Calculated properties

formula	symmetry	system	theory	remark	result
triclinic Na2HfSi2O7	#2	Al_{Hf}	r²SCAN with HSE06 band edges	further charges may be stable	number of unpaired electrons (q = 0) 1; number of unpaired electrons (q = -1) 0.00
La3ONS2	C2/m	C on N's site	r²SCAN with HSE06 band edges	-	number of unpaired electrons (q = +2) 3; number of unpaired electrons (q = +1) 2; number of unpaired electrons (q = 0) 1; number of unpaired electrons (q = -1) 0.00
monoclinic Ca2Ta2O7	#12	Vac_{O}, 4i site at (0.43, 0, 0.71)	r²SCAN with HSE06 band edges	-	number of unpaired electrons (q = +2) 0.00; number of unpaired electrons (q = +1) 1; number of unpaired electrons (q = 0) 0.00; number of unpaired electrons (q = -1) 1; number of unpaired electrons (q = -2) 0.00
rhombohedral ordered LiTa0.25Nb0.75O3	#146	W_{Nb}, 3a (0, 0, 0.11)	r²SCAN with HSE06 band edges	further charges may be stable	number of unpaired electrons (q = +1) 0.00; number of unpaired electrons (q = 0) 1; number of unpaired electrons (q = -1) 2